Relaxed structures from a DFT study of these cases:
- a C vacancy with added 3 H near the interface of SiO2 on the polar faces of 4H-SiC
- a C vacancy near the interface of SiO2 on the polar faces of 4H-SiC

They can include metastable forms and reference structures, such as a clean host or a free molecule. Learned potentials proposed many of the starting structures, and made any amorphous part.

A periodic cell (C90H11O63Si120, charge +2, net moment 1 μB), relaxed in r2SCAN:
284
Lattice="11.0972 0 0 -0.4268 11.089 0 -0.8096 0.6209 25.9901" pbc="T T T"
C 4.066 4.623 0.487
C 4.934 1.624 0.625
C 3.184 7.613 0.602
C 10.862 0.094 0.733
C 7.973 1.024 0.699
C 1.892 2.37 0.732
C 7.039 3.872 0.746
C 0.972 5.277 0.688
C 6.175 6.846 0.673
C 8.292 9.009 0.674
C 2.327 10.547 0.729
C 10.019 3.032 0.754
C 9.202 6.04 0.774
C 0.199 8.273 0.775
C 5.314 9.801 0.754
Si 2.766 5.852 1.149
Si 3.63 2.889 1.211
Si 7.041 10.307 1.238
Si 1.466 0.646 1.35
Si 6.598 2.159 1.315
Si 5.745 5.118 1.268
Si 7.86 7.319 1.333
Si 4.889 8.073 1.306
Si 1.91 8.81 1.318
Si 4.04 11.03 1.331
Si 0.603 3.558 1.361
Si 8.742 4.295 1.363
Si -0.212 6.589 1.424
Si 9.993 9.489 1.353
Si 9.643 1.346 1.466
C 3.626 2.885 3.139
C 2.756 5.832 3.1
C 1.479 0.654 3.233
C 6.609 2.133 3.203
C 0.624 3.596 3.236
C 8.746 4.344 3.235
C 5.74 5.095 3.168
C 7.893 7.3 3.212
C 4.893 8.052 3.191
C 1.916 8.791 3.208
C 10.017 9.505 3.236
C 7.052 10.293 3.16
C 4.047 11.017 3.212
C 9.617 1.372 3.301
C -0.209 6.558 3.269
Si 6.185 0.411 3.824
Si 3.194 1.162 3.824
Si 5.319 3.372 3.809
Si 2.344 4.118 3.79
Si 7.446 5.577 3.836
Si 4.459 6.322 3.8
Si 1.512 7.065 3.84
Si 6.604 8.556 3.811
Si 3.618 9.288 3.835
Si 0.223 1.882 3.897
Si 8.315 2.618 3.857
Si 10.452 4.83 3.874
Si 9.593 7.795 3.876
Si 0.634 10.015 3.861
Si 8.742 10.738 3.871
C 6.191 0.396 5.716
C 3.198 1.153 5.728
C 8.323 2.621 5.735
C 5.324 3.361 5.71
C 2.34 4.124 5.696
C 7.45 5.579 5.732
C 4.464 6.316 5.705
C 1.507 7.066 5.742
C 6.607 8.546 5.711
C 3.623 9.275 5.727
C 0.218 1.887 5.775
C 10.449 4.842 5.757
C 9.597 7.795 5.758
C 0.639 10.018 5.761
C 8.748 10.743 5.751
Si 6.617 2.123 6.316
Si 3.603 2.892 6.322
Si 5.738 5.085 6.348
Si 4.901 8.035 6.34
Si 4.055 10.993 6.335
Si 1.498 0.658 6.387
Si 9.599 1.383 6.365
Si 0.646 3.621 6.365
Si 8.737 4.348 6.361
Si 2.774 5.828 6.373
Si -0.204 6.569 6.367
Si 7.878 7.31 6.351
Si 1.926 8.791 6.385
Si 10.03 9.52 6.386
Si 7.043 10.261 6.359
C 9.596 1.384 8.245
C 6.621 2.111 8.194
C 3.589 2.889 8.203
C 0.646 3.63 8.249
C 8.733 4.345 8.249
C 5.731 5.075 8.246
C -0.199 6.582 8.247
C 7.874 7.314 8.231
C 4.906 8.024 8.228
C 7.054 10.263 8.249
C 4.068 10.98 8.238
C 1.497 0.67 8.286
C 2.773 5.826 8.284
C 1.936 8.806 8.291
C 10.033 9.527 8.274
Si 4.889 1.653 8.69
Si 10.045 3.102 8.848
Si 6.997 3.823 8.831
Si 9.175 6.103 8.827
Si 5.364 9.733 8.848
Si 7.895 0.899 8.886
Si 1.908 2.406 8.915
Si 4.034 4.567 8.924
Si 1.06 5.345 8.913
Si 6.178 6.794 8.883
Si 3.211 7.554 8.913
Si 0.224 8.303 8.905
Si 8.323 9.026 8.895
Si 2.367 10.547 8.917
Si -0.646 11.258 8.901
H 4.775 1.804 10.146
C 10.031 3.097 10.715
C 6.946 3.76 10.704
C 9.17 6.105 10.679
C 5.47 9.618 10.723
C 7.934 0.886 10.814
C 1.823 2.441 10.835
C 1.048 5.356 10.827
C 6.183 6.749 10.787
C 3.22 7.559 10.826
C 0.238 8.321 10.797
C 8.33 9.015 10.797
C 2.382 10.629 10.826
C -0.664 11.263 10.802
C 4.027 4.509 10.863
H 4.606 10.198 11.033
Si 8.725 4.345 11.121
Si 1.427 0.715 11.437
Si 5.752 5.031 11.424
Si -0.245 6.583 11.411
Si 7.888 7.275 11.4
Si 1.952 8.839 11.441
Si 10.033 9.534 11.413
H 5.619 0.989 11.471
Si 9.623 1.425 11.469
Si 0.561 3.659 11.479
Si 2.757 5.827 11.484
Si 4.94 7.984 11.469
Si 7.072 10.243 11.451
Si 6.821 2.128 11.594
Si 3.427 2.866 11.71
Si 4.109 0.546 11.801
C 8.716 4.353 12.847
C 1.471 0.725 13.311
C 5.798 5.094 13.3
C -0.291 6.566 13.311
C 7.893 7.284 13.296
C 1.878 8.846 13.306
C 10.012 9.58 13.282
C 7.003 10.296 13.336
C 9.57 1.47 13.446
C 0.535 3.661 13.435
C 2.763 5.894 13.388
C 4.912 8.082 13.41
C 6.618 2.199 13.464
C 3.977 11.066 13.554
C 3.513 3.008 13.653
Si 7.62 5.461 13.826
Si 8.368 2.915 13.949
Si 10.18 4.833 13.873
Si 1.412 7.122 13.917
Si 9.585 7.839 13.875
Si 0.607 10.081 13.922
Si 6.168 0.44 14.039
Si 0.198 1.91 14.033
Si 5.327 3.46 14.047
Si 4.535 6.327 13.955
Si 6.653 8.539 13.984
Si 8.719 10.791 13.957
Si 3.112 1.227 14.148
Si 2.183 4.273 14.14
Si 3.544 9.25 14.063
C 8.721 4.454 15.179
H 1.252 7.218 15.362
O 9.52 7.966 15.503
O 6.094 0.42 15.644
O 4.775 6.193 15.577
O 6.972 8.579 15.611
O 0.636 10.243 15.567
O 8.717 10.532 15.583
O 0.365 1.687 15.689
O 5.549 3.67 15.662
O 1.84 4.595 15.722
O 3.315 8.963 15.668
O 2.877 1.081 15.75
Si 8.466 9.022 16.168
Si 1.435 0.568 16.312
H 8.708 4.499 16.265
Si 5.153 4.958 16.576
H 10.381 1.857 17.15
O 2.413 6.807 17.143
Si 3.071 8.293 17.147
Si 6.228 0.763 17.209
Si 2.337 5.195 17.158
O 7.441 1.818 17.338
O 3.814 4.585 17.392
O 6.216 5.347 17.717
O 8.72 8.973 17.734
O 4.879 1.467 17.778
O 4.542 8.213 17.791
O 1.536 0.442 17.904
O 6.094 10.429 17.932
O 9.999 1.584 17.994
O 2.098 9.181 18.083
Si 8.582 2.195 18.42
O 1.465 4.635 18.395
O 8.684 3.817 18.54
O 8.919 6.509 18.731
Si 5.557 9.089 18.679
Si 8.355 8.009 18.982
Si 1.437 10.348 18.993
O 6.745 8.081 19.097
Si 4.529 2.236 19.17
O 2.962 2.618 19.272
Si 5.848 5.072 19.315
O 5.453 3.513 19.431
Si 8.673 5.108 19.521
Si 1.863 3.715 19.686
O 0.03 9.981 19.673
O 8.128 1.48 19.799
H 4.791 5.953 19.802
O 4.785 9.571 19.997
O 0.508 3.011 20.229
O 7.202 5.255 20.185
O 2.451 10.706 20.223
O 4.93 1.188 20.325
O 8.998 8.611 20.322
O 9.783 4.895 20.668
Si 4.013 10.789 20.7
Si 10.057 9.706 20.847
O 2.436 4.643 20.915
Si 8.653 1.191 21.293
Si -0.538 3.627 21.316
O 9.247 11.019 21.33
O 9.493 2.506 21.749
O 1.054 6.718 21.747
O -0.255 9.049 22.105
O 7.341 0.938 22.228
Si 1.64 5.265 22.185
O 4.495 10.677 22.245
O 0.387 4.252 22.521
Si 0.191 7.653 22.746
Si 5.617 11.518 23.069
O 9.961 6.799 23.182
O 2.515 5.538 23.524
O 5.238 1.566 23.858
O 1.134 7.92 24.047
O 8.829 4.451 24.081
O 4.087 3.694 24.197
O 3.949 8.166 24.248
O 2.617 1.576 24.345
O 9.785 2.019 24.299
O 5.092 5.97 24.297
O 6.703 8.217 24.26
O 2.412 10.107 24.314
O 8.716 10.36 24.308
O 6.158 10.625 24.297
O 0.009 11.21 24.308
Si 9.592 5.863 24.427
Si 3.68 5.173 24.584
Si 4.067 2.201 24.728
Si 2.453 8.549 24.735
Si 5.335 7.496 24.787
Si 7.326 9.653 24.803
Si 1.509 11.303 24.87
Si 9.644 11.607 24.853
Si 8.808 3.104 25.013
O 7.46 2.116 25.302
O -0.1 5.684 25.272
O 8.572 6.756 25.345
H 1 3.004 25.627
H 6.263 4.483 25.641
H -0.63 8.841 25.67
H 4.472 10.429 25.652

A periodic cell (C90H11O63Si120, charge +2, net moment 1 μB), relaxed in r2SCAN:
284
Lattice="11.0972 0 0 -0.4268 11.089 0 -0.8096 0.6209 25.9901" pbc="T T T"
C 4.063 4.637 0.483
C 4.928 1.636 0.62
C 3.174 7.627 0.601
C 10.849 0.109 0.735
C 7.959 1.037 0.708
C 1.883 2.382 0.727
C 7.031 3.888 0.749
C 0.969 5.301 0.696
C 6.16 6.864 0.673
C 8.278 9.023 0.678
C 2.317 10.559 0.726
C 10.008 3.048 0.757
C 9.182 6.064 0.79
C 0.183 8.289 0.776
C 5.303 9.815 0.757
Si 2.753 5.857 1.129
Si 3.624 2.9 1.194
Si 7.035 10.317 1.233
Si 1.457 0.66 1.337
Si 6.594 2.172 1.308
Si 0.599 3.578 1.341
Si 5.739 5.132 1.258
Si 7.854 7.32 1.321
Si 4.879 8.084 1.298
Si 1.897 8.819 1.305
Si 9.983 9.498 1.344
Si 4.032 11.042 1.322
Si 8.736 4.315 1.355
Si -0.226 6.585 1.401
Si 9.632 1.361 1.46
C 3.616 2.901 3.131
C 2.748 5.85 3.092
C 1.465 0.668 3.228
C 6.595 2.15 3.206
C 0.61 3.609 3.228
C 8.732 4.356 3.236
C 5.73 5.114 3.167
C 7.876 7.319 3.213
C 4.88 8.072 3.193
C 1.905 8.808 3.203
C 10 9.52 3.235
C 7.036 10.308 3.166
C 4.035 11.034 3.211
C 9.6 1.386 3.304
C -0.223 6.573 3.262
Si 6.174 0.425 3.816
Si 3.181 1.177 3.803
Si 5.311 3.39 3.79
Si 2.329 4.136 3.761
Si 7.439 5.595 3.82
Si 4.448 6.342 3.784
Si 1.493 7.077 3.812
Si 6.593 8.57 3.806
Si 3.607 9.304 3.824
Si 0.618 10.025 3.842
Si 0.208 1.895 3.88
Si 8.301 2.632 3.85
Si 10.44 4.847 3.853
Si 9.581 7.805 3.858
Si 8.727 10.749 3.866
C 6.175 0.415 5.725
C 3.182 1.174 5.718
C 8.303 2.632 5.748
C 5.313 3.385 5.703
C 2.321 4.148 5.673
C 10.433 4.856 5.745
C 7.445 5.597 5.724
C 4.455 6.344 5.705
C 1.488 7.085 5.721
C 6.593 8.564 5.721
C 3.609 9.299 5.737
C 0.622 10.028 5.749
C 0.2 1.898 5.769
C 9.584 7.809 5.752
C 8.726 10.754 5.761
Si 6.594 2.14 6.309
Si 3.585 2.921 6.269
Si 0.627 3.638 6.33
Si 8.725 4.363 6.348
Si 5.737 5.114 6.318
Si 2.754 5.858 6.33
Si -0.219 6.583 6.344
Si 7.869 7.327 6.34
Si 4.89 8.065 6.345
Si 4.038 11.021 6.32
Si 1.48 0.663 6.356
Si 9.582 1.391 6.36
Si 1.907 8.803 6.362
Si 10.013 9.53 6.374
Si 7.021 10.274 6.37
C 6.586 2.127 8.236
C 3.564 2.938 8.158
C 0.627 3.641 8.22
C 8.725 4.35 8.249
C 5.741 5.111 8.22
C 2.749 5.864 8.24
C -0.211 6.585 8.235
C 7.87 7.327 8.231
C 1.484 0.662 8.263
C 9.579 1.387 8.251
C 4.895 8.066 8.259
C 1.919 8.809 8.274
C 10.021 9.533 8.273
C 7.024 10.276 8.284
C 4.043 11.025 8.265
Si 4.838 1.704 8.622
Si 1.87 2.403 8.823
Si 10.038 3.102 8.835
Si 6.991 3.85 8.829
Si 4.032 4.656 8.818
Si 9.168 6.109 8.819
Si 7.884 0.905 8.907
Si 1.052 5.352 8.884
Si 6.177 6.827 8.879
Si 3.196 7.572 8.901
Si 0.21 8.302 8.889
Si 8.312 9.035 8.895
Si 5.329 9.778 8.911
Si 2.346 10.531 8.898
Si -0.654 11.258 8.897
H 4.542 2.012 10.181
C 10.074 3.073 10.709
C 6.954 3.76 10.706
C 4.051 4.642 10.746
C 9.175 6.088 10.677
C 7.939 0.879 10.84
C 1.89 2.395 10.752
C 1.065 5.334 10.807
C 6.192 6.779 10.791
C 3.215 7.552 10.824
C 0.23 8.292 10.788
C 8.332 9.014 10.799
C 5.365 9.724 10.832
C 2.421 10.561 10.81
C -0.609 11.254 10.804
Si 3.567 2.947 11.107
Si 8.754 4.322 11.115
Si 1.527 0.667 11.432
H 5.459 1.087 11.399
Si 5.781 5.049 11.416
Si -0.239 6.552 11.402
Si 7.906 7.269 11.401
Si 1.932 8.784 11.436
Si 10.046 9.523 11.406
Si 9.661 1.4 11.474
Si 0.616 3.629 11.46
Si 2.757 5.837 11.466
Si 4.931 7.996 11.483
Si 7.075 10.229 11.468
Si 6.822 2.12 11.612
Si 4.097 10.8 11.619
H 4.203 2.349 12.295
C 8.756 4.302 12.84
C 1.537 0.672 13.291
C 5.819 5.034 13.297
C -0.261 6.519 13.305
C 7.923 7.24 13.296
C 1.906 8.783 13.307
C 10.042 9.537 13.271
C 0.601 3.604 13.41
C 2.802 5.82 13.376
C 4.941 8.021 13.423
C 7.053 10.248 13.352
C 9.63 1.425 13.456
C 6.658 2.146 13.485
C 4.059 10.943 13.477
Si 7.663 5.412 13.821
Si 10.23 4.781 13.86
Si 1.442 7.056 13.917
Si 9.617 7.795 13.873
Si 0.632 10.024 13.911
Si 6.217 0.376 14.046
Si 0.274 1.856 14.023
Si 8.425 2.863 13.951
Si 4.569 6.268 13.959
Si 6.687 8.489 13.994
Si 8.765 10.746 13.964
Si 3.189 1.082 14.122
C 3.607 2.914 14.07
Si 3.574 9.16 14.094
Si 5.423 3.416 14.152
Si 2.219 4.211 14.18
C 8.778 4.407 15.17
H 1.296 7.154 15.363
O 9.55 7.925 15.5
O 6.066 0.389 15.643
O 4.796 6.158 15.581
O 7.003 8.534 15.618
O 0.596 10.171 15.553
O 8.748 10.489 15.588
O 2.976 0.788 15.714
O 0.5 1.658 15.672
O 5.765 3.714 15.731
O 1.791 4.598 15.725
O 3.324 8.892 15.686
Si 8.499 8.98 16.174
Si 1.491 0.467 16.298
H 8.768 4.454 16.256
Si 5.197 4.957 16.616
Si 6.244 0.736 17.21
H 10.483 1.933 17.206
Si 2.35 5.143 17.162
O 2.447 6.753 17.17
Si 3.09 8.241 17.18
O 7.49 1.752 17.31
O 3.824 4.495 17.324
O 8.746 8.935 17.738
O 4.913 1.479 17.768
O 6.18 5.409 17.796
O 4.565 8.173 17.809
O 6.09 10.399 17.931
O 1.143 11.48 17.892
O 10.044 1.593 17.993
O 2.111 9.132 18.101
Si 8.606 2.167 18.409
O 1.491 4.58 18.4
O 8.659 3.792 18.525
O 8.921 6.473 18.728
Si 5.572 9.061 18.697
Si 8.377 7.977 18.993
Si 1.457 10.313 19.005
O 6.769 8.068 19.115
Si 4.556 2.218 19.176
O 2.988 2.585 19.288
O 5.464 3.505 19.443
Si 5.854 5.07 19.389
Si 8.683 5.074 19.523
Si 1.882 3.676 19.707
O 0.043 9.965 19.676
O 8.149 1.443 19.779
H 4.796 5.926 19.919
O 4.795 9.538 20.01
O 0.533 2.962 20.242
O 7.228 5.229 20.224
O 2.472 10.685 20.225
O 4.967 1.151 20.307
O 9.032 8.572 20.326
O 9.817 4.853 20.64
Si 4.032 10.765 20.709
O 2.443 4.625 20.921
Si 10.075 9.683 20.857
Si 8.658 1.164 21.286
Si -0.52 3.591 21.32
O 9.247 10.99 21.322
O 9.498 2.479 21.736
O 1.047 6.699 21.747
O -0.234 9.038 22.112
O 7.34 0.923 22.211
Si 1.641 5.251 22.191
O 4.506 10.665 22.252
O 0.397 4.224 22.52
Si 0.191 7.634 22.757
Si 5.619 11.523 23.075
O 9.956 6.794 23.183
O 2.519 5.535 23.52
O 5.229 1.583 23.828
O 8.816 4.46 24.077
O 1.136 7.903 24.052
O 4.095 3.706 24.198
O 3.939 8.18 24.245
O 2.619 1.583 24.338
O 9.769 2.035 24.298
O 5.088 5.987 24.294
O 6.683 8.246 24.251
O 2.386 10.111 24.304
O 8.709 10.373 24.309
O 6.158 10.657 24.316
O -0.003 11.236 24.306
Si 9.58 5.874 24.446
Si 3.681 5.183 24.587
Si 4.067 2.211 24.723
Si 2.443 8.558 24.738
Si 5.326 7.514 24.789
Si 7.32 9.666 24.812
Si 1.498 11.316 24.867
Si 9.632 11.625 24.856
Si 8.792 3.121 25.015
O 7.446 2.134 25.303
O -0.104 5.653 25.263
O 8.545 6.766 25.334
H 0.992 3.014 25.621
H 6.254 4.5 25.643
H -0.647 8.863 25.67
H 4.462 10.443 25.654

A periodic cell (C90H11O63Si120, charge +2, net moment 1 μB), relaxed in r2SCAN:
284
Lattice="11.0972 0 0 -0.4268 11.089 0 -0.8096 0.6209 25.9901" pbc="T T T"
C 4.066 4.63 0.491
C 4.931 1.63 0.63
C 3.176 7.617 0.609
C 10.854 0.102 0.743
C 7.965 1.031 0.714
C 1.888 2.375 0.74
C 0.975 5.294 0.709
C 6.165 6.856 0.679
C 8.282 9.016 0.684
C 2.319 10.551 0.736
C 10.016 3.043 0.768
C 7.038 3.882 0.756
C 9.187 6.058 0.798
C 0.185 8.279 0.783
C 5.307 9.808 0.763
Si 2.757 5.847 1.142
Si 3.628 2.894 1.207
Si 7.039 10.312 1.238
Si 1.461 0.652 1.35
Si 6.599 2.167 1.316
Si 5.744 5.124 1.265
Si 7.858 7.312 1.329
Si 4.883 8.075 1.303
Si 1.898 8.809 1.312
Si 4.035 11.035 1.331
Si 0.607 3.571 1.358
Si 8.742 4.31 1.365
Si -0.222 6.577 1.414
Si 9.987 9.49 1.352
Si 9.638 1.355 1.468
C 3.622 2.893 3.144
C 2.754 5.836 3.108
C 1.471 0.66 3.24
C 6.601 2.145 3.213
C 0.621 3.601 3.247
C 8.741 4.352 3.246
C 5.736 5.105 3.175
C 7.881 7.311 3.221
C 4.885 8.06 3.194
C 1.904 8.795 3.209
C 10.005 9.513 3.244
C 7.041 10.302 3.17
C 4.037 11.026 3.218
C 9.609 1.379 3.31
C -0.218 6.564 3.276
Si 6.178 0.42 3.819
Si 3.186 1.171 3.818
Si 5.315 3.382 3.805
Si 2.341 4.121 3.79
Si 7.443 5.587 3.831
Si 4.453 6.33 3.792
Si 1.5 7.064 3.826
Si 6.597 8.563 3.807
Si 3.607 9.29 3.82
Si 0.215 1.888 3.896
Si 8.31 2.627 3.854
Si 10.45 4.836 3.87
Si 9.586 7.797 3.867
Si 0.623 10.019 3.853
Si 8.732 10.744 3.87
C 6.176 0.409 5.723
C 3.186 1.165 5.733
C 8.316 2.63 5.742
C 5.32 3.377 5.718
C 2.343 4.122 5.715
C 7.448 5.59 5.739
C 4.458 6.328 5.712
C 1.496 7.064 5.737
C 6.594 8.559 5.722
C 3.606 9.277 5.718
C 0.207 1.891 5.787
C 10.449 4.843 5.764
C 9.59 7.803 5.763
C 0.627 10.024 5.764
C 8.732 10.752 5.765
Si 6.609 2.139 6.309
Si 3.613 2.894 6.331
Si 5.736 5.104 6.339
Si 7.87 7.323 6.345
Si 4.886 8.05 6.326
Si 4.033 10.994 6.304
Si 1.487 0.663 6.381
Si 9.586 1.392 6.366
Si 0.646 3.622 6.366
Si 8.736 4.357 6.354
Si 2.766 5.837 6.36
Si -0.213 6.572 6.356
Si 1.909 8.787 6.361
Si 10.016 9.528 6.38
Si 7.024 10.275 6.356
C 6.612 2.137 8.198
C 5.732 5.108 8.249
C -0.21 6.579 8.248
C 7.865 7.335 8.239
C 4.884 8.041 8.244
C 4.029 10.969 8.199
C 1.488 0.67 8.297
C 9.579 1.393 8.261
C 3.62 2.887 8.251
C 0.658 3.622 8.267
C 8.738 4.355 8.253
C 2.765 5.833 8.279
C 1.907 8.789 8.272
C 10.017 9.539 8.282
C 7.022 10.283 8.275
Si 4.904 1.614 8.693
Si 10.05 3.108 8.848
Si 7 3.858 8.821
Si 9.165 6.116 8.823
Si 5.316 9.752 8.807
Si 7.869 0.931 8.891
Si 1.936 2.398 8.916
Si 4.04 4.603 8.909
Si 1.056 5.346 8.906
Si 6.169 6.831 8.877
Si 3.183 7.559 8.9
Si 0.196 8.298 8.895
Si 8.305 9.05 8.894
Si 2.333 10.511 8.883
Si -0.662 11.27 8.904
H 4.938 1.393 10.161
H 5.131 10.944 10.615
C 10.069 3.106 10.726
C 6.986 3.888 10.696
C 9.155 6.137 10.684
C 7.812 0.964 10.844
C 4.041 4.639 10.842
C 1.053 5.355 10.832
C 6.154 6.882 10.794
C 3.183 7.588 10.827
C 0.176 8.296 10.798
C 8.302 9.068 10.804
C 5.343 9.828 10.788
C 2.271 10.498 10.801
C -0.683 11.295 10.813
C 1.983 2.406 10.853
Si 8.758 4.383 11.124
Si 1.457 0.693 11.439
Si 5.768 5.14 11.418
Si -0.267 6.571 11.415
Si 7.882 7.322 11.406
Si 1.858 8.776 11.444
Si 10.018 9.555 11.417
Si 9.59 1.456 11.487
Si 0.622 3.642 11.486
Si 2.748 5.871 11.482
Si 4.86 8.062 11.498
Si 7.074 10.296 11.485
H 5.028 2.343 11.561
Si 6.745 2.309 11.608
Si 3.553 3.05 11.673
Si 3.806 10.887 11.703
C 8.734 4.343 12.853
C 1.479 0.694 13.295
C 5.813 5.1 13.299
C -0.293 6.55 13.318
C 7.897 7.288 13.3
C 1.865 8.806 13.322
C 10.013 9.575 13.288
C 0.565 3.642 13.435
C 2.774 5.878 13.392
C 4.909 8.079 13.424
C 7.018 10.294 13.354
C 9.583 1.467 13.463
C 6.633 2.2 13.482
C 3.999 10.963 13.533
C 3.57 2.962 13.578
Si 7.64 5.46 13.83
Si 10.197 4.817 13.879
Si 1.404 7.087 13.939
Si 9.59 7.832 13.881
Si 0.608 10.059 13.928
Si 6.181 0.43 14.033
Si 3.137 1.174 14.049
Si 0.225 1.891 14.033
Si 8.386 2.907 13.964
Si 4.545 6.315 13.965
Si 6.661 8.535 13.996
Si 8.735 10.788 13.974
Si 5.356 3.456 14.056
Si 2.214 4.238 14.124
Si 3.528 9.188 14.123
C 8.737 4.448 15.187
H 1.246 7.158 15.385
O 9.525 7.961 15.507
O 6.053 0.425 15.631
O 4.779 6.194 15.586
O 6.977 8.574 15.62
O 0.657 10.233 15.567
O 8.724 10.525 15.596
O 2.935 1.044 15.664
O 0.424 1.681 15.682
O 5.541 3.681 15.666
O 1.921 4.527 15.714
O 3.29 8.899 15.711
Si 8.473 9.015 16.181
Si 1.502 0.558 16.29
H 8.722 4.495 16.273
Si 5.167 4.965 16.596
Si 6.223 0.741 17.206
H 10.422 1.862 17.173
Si 2.352 5.143 17.171
O 2.391 6.757 17.163
Si 3.052 8.239 17.2
O 7.456 1.773 17.326
O 3.842 4.582 17.427
O 6.239 5.348 17.724
O 8.731 8.962 17.741
O 4.884 1.456 17.778
O 4.528 8.162 17.829
O 1.62 0.432 17.878
O 6.07 10.388 17.898
O 10.012 1.555 17.99
O 2.078 9.134 18.117
Si 8.592 2.167 18.416
O 1.462 4.56 18.377
O 8.69 3.792 18.518
O 8.932 6.489 18.72
Si 5.559 9.059 18.688
Si 8.373 7.989 18.987
Si 1.453 10.345 19.003
O 6.761 8.064 19.093
Si 4.553 2.219 19.182
O 2.989 2.6 19.294
Si 5.877 5.054 19.328
O 5.487 3.492 19.421
Si 8.7 5.082 19.508
Si 1.87 3.682 19.701
O 0.031 10.025 19.671
O 8.134 1.457 19.793
H 4.819 5.929 19.822
O 4.806 9.557 20.007
O 0.527 2.962 20.244
O 7.235 5.232 20.186
O 2.476 10.695 20.223
O 4.963 1.165 20.324
O 9.028 8.594 20.315
O 9.823 4.866 20.637
Si 4.035 10.774 20.715
O 2.43 4.645 20.903
Si 10.07 9.704 20.852
Si 8.649 1.178 21.298
Si -0.522 3.6 21.322
O 9.238 11.003 21.333
O 9.49 2.495 21.742
O 1.047 6.709 21.748
O -0.234 9.043 22.096
O 7.335 0.934 22.224
Si 1.641 5.261 22.188
O 4.507 10.665 22.257
O 0.399 4.232 22.518
Si 0.19 7.644 22.757
Si 5.618 11.522 23.087
O 9.96 6.799 23.191
O 2.525 5.537 23.515
O 5.227 1.576 23.846
O 8.83 4.458 24.087
O 1.136 7.913 24.05
O 4.087 3.699 24.202
O 2.615 1.579 24.35
O 9.778 2.029 24.304
O 5.09 5.978 24.299
O 3.941 8.171 24.252
O 6.685 8.239 24.256
O 2.397 10.109 24.317
O 8.711 10.369 24.315
O 6.16 10.648 24.321
O 0.001 11.222 24.313
Si 9.589 5.875 24.455
Si 3.68 5.179 24.592
Si 4.064 2.207 24.735
Si 2.447 8.553 24.745
Si 5.33 7.505 24.795
Si 7.323 9.659 24.818
Si 1.501 11.309 24.878
Si 9.636 11.618 24.863
Si 8.804 3.117 25.024
O 7.456 2.13 25.309
O -0.095 5.654 25.273
O 8.553 6.764 25.343
H 0.996 3.008 25.634
H 6.262 4.495 25.651
H -0.648 8.85 25.678
H 4.463 10.438 25.661
